formula	case	functional	remark	shortest Ru-Ir bond length between adsorbate and surface [Å]
RuCp2 + clean IrO2(110) adsorption system	undissociated, 0.83 molecules/nm²	vdW-DF2	partly dissociated, with a bond stretched by over 18%; distant slab atoms move, so it may depend on the cell's size; the thin slab distorts	2.52